DFT results

CaZrIr4Si4 (P4/mmm), 193Ir Mössbauer spectrum | DFT-r2SCAN | Ir Mössbauer ΔEQ: 0.37 mm/s | Vzz at the Ir nucleus: 2.06 ×10²¹ V/m² | iridium electric field gradient (EFG) asymmetry parameter: 1
Co3AuSi6 (R-3m), 197Au Mössbauer spectrum | DFT-r2SCAN | Au Mössbauer ΔEQ: -4.69 mm/s | Vzz at the Au nucleus: -44.2 ×10²¹ V/m² | gold electric field gradient (EFG) asymmetry parameter: 0.00
La4MgIr (F-43m), Ir-193 Mossbauer data | DFT-r2SCAN | Ir Mössbauer ΔEQ: 4.31 mm/s | Vzz at the Ir nucleus: 27.9 ×10²¹ V/m² | iridium electric field gradient (EFG) asymmetry parameter: 0.00
Ba2AuIn5 (Cmcm), Au-197 Mossbauer data | DFT-r2SCAN | Au Mössbauer ΔEQ: 3.87 mm/s | Vzz at the Au nucleus: 36.3 ×10²¹ V/m² | gold electric field gradient (EFG) asymmetry parameter: 0.16
Na2TlIrCl8 (P2/m), 193Ir Mössbauer spectrum | r2SCAN+rVV10 | Ir Mössbauer ΔEQ: -2.76 mm/s | Vzz at the Ir nucleus: -17.9 ×10²¹ V/m² | iridium electric field gradient (EFG) asymmetry parameter: 0.08
Mg4IrAg2 (R-3m), Ir-193 Mossbauer data | DFT-r2SCAN | Ir Mössbauer ΔEQ: -0.80 mm/s | Vzz at the Ir nucleus: -5.20 ×10²¹ V/m² | iridium electric field gradient (EFG) asymmetry parameter: 0.00
Ac3AuO6 (P2/m), Au-197 Mossbauer data | DFT-r2SCAN | Au Mössbauer ΔEQ: 1.89 mm/s | Vzz at the Au nucleus: 17.8 ×10²¹ V/m² | gold electric field gradient (EFG) asymmetry parameter: 0.15
AuPa(PO4)2 (C2/m), Au-197 Mossbauer data | DFT-r2SCAN | Au Mössbauer ΔEQ: -3.58 mm/s | Vzz at the Au nucleus: -33.2 ×10²¹ V/m² | gold electric field gradient (EFG) asymmetry parameter: 0.30
BaNiIrGa (R3m), 193Ir Mössbauer spectrum | DFT-r2SCAN | Ir Mössbauer ΔEQ: 1.64 mm/s | Vzz at the Ir nucleus: 10.6 ×10²¹ V/m² | iridium electric field gradient (EFG) asymmetry parameter: 0.00
Y2Ru3IrGe4 (P-4m2), Ir-193 Mossbauer data | DFT-r2SCAN | Ir Mössbauer ΔEQ: 1.10 mm/s | Vzz at the Ir nucleus: 7.11 ×10²¹ V/m² | iridium electric field gradient (EFG) asymmetry parameter: 0.00
Ta2CoAu (P4mm), Au-197 Mossbauer data | DFT-r2SCAN | Au Mössbauer ΔEQ: -0.57 mm/s | Vzz at the Au nucleus: -5.42 ×10²¹ V/m² | gold electric field gradient (EFG) asymmetry parameter: 0.00
Mg5Au2In2 (Cmce), Au-197 Mossbauer data | DFT-r2SCAN | Au Mössbauer ΔEQ: -1.66 mm/s | Vzz at the Au nucleus: -15.5 ×10²¹ V/m² | gold electric field gradient (EFG) asymmetry parameter: 0.22
BaAuZn3 (I4mm), Au-197 Mossbauer data | DFT-r2SCAN | Au Mössbauer ΔEQ: -1.10 mm/s | Vzz at the Au nucleus: -10.4 ×10²¹ V/m² | gold electric field gradient (EFG) asymmetry parameter: 0.00
Mg6AuBi2 (P-62m), Au-197 Mossbauer data | DFT-r2SCAN | Au Mössbauer ΔEQ: 2.30 mm/s | Vzz at the Au nucleus: 21.7 ×10²¹ V/m² | gold electric field gradient (EFG) asymmetry parameter: 0.00
AgMnAuO4 (Imma), Au-197 Mossbauer data | DFT-r2SCAN | Au Mössbauer ΔEQ: 1.92 mm/s | Vzz at the Au nucleus: 17.0 ×10²¹ V/m² | gold electric field gradient (EFG) asymmetry parameter: 0.64
IrCuZn4 (Cmcm), Ir-193 Mossbauer data | DFT-r2SCAN | Ir Mössbauer ΔEQ: -0.55 mm/s | Vzz at the Ir nucleus: -3.34 ×10²¹ V/m² | iridium electric field gradient (EFG) asymmetry parameter: 0.65
MnAuSn2 (P-3m1), 197Au Mössbauer spectrum | DFT-r2SCAN | Au Mössbauer ΔEQ: -1.04 mm/s | Vzz at the Au nucleus: -9.81 ×10²¹ V/m² | gold electric field gradient (EFG) asymmetry parameter: 0.00
Nb4AuSnB2 (P-6m2), Au-197 Mossbauer data | DFT-r2SCAN | Au Mössbauer ΔEQ: -3.72 mm/s | Vzz at the Au nucleus: -35.1 ×10²¹ V/m² | gold electric field gradient (EFG) asymmetry parameter: 0.00
La2IrSn2 (C2/m), Ir-193 Mossbauer data | DFT-r2SCAN | Ir Mössbauer ΔEQ: 5.04 mm/s | Vzz at the Ir nucleus: 31.8 ×10²¹ V/m² | iridium electric field gradient (EFG) asymmetry parameter: 0.41
Rb3AuGe4 (Pmmn), Au-197 Mossbauer data | DFT-r2SCAN | Au Mössbauer ΔEQ: -4.95 mm/s | Vzz at the Au nucleus: -46.6 ×10²¹ V/m² | gold electric field gradient (EFG) asymmetry parameter: 0.11
CaAuGa (Imm2), Au-197 Mossbauer data | DFT-r2SCAN | Au Mössbauer ΔEQ: 3.11 mm/s | Vzz at the Au nucleus: 29.1 ×10²¹ V/m² | gold electric field gradient (EFG) asymmetry parameter: 0.23
Y3Mg3Ir2Pd (P-62m), Ir-193 Mossbauer data | DFT-r2SCAN | Ir Mössbauer ΔEQ: 2.61 mm/s | Vzz at the Ir nucleus: 16.9 ×10²¹ V/m² | iridium electric field gradient (EFG) asymmetry parameter: 0.00
Y2Au2Al (P4/mbm), Au-197 Mossbauer data | DFT-r2SCAN | Au Mössbauer ΔEQ: 2.06 mm/s | Vzz at the Au nucleus: 19.4 ×10²¹ V/m² | gold electric field gradient (EFG) asymmetry parameter: 0.09
Ca3CuAu (C2/m), Au-197 Mossbauer data | DFT-r2SCAN | Au Mössbauer ΔEQ: -1.50 mm/s | Vzz at the Au nucleus: -14.0 ×10²¹ V/m² | gold electric field gradient (EFG) asymmetry parameter: 0.20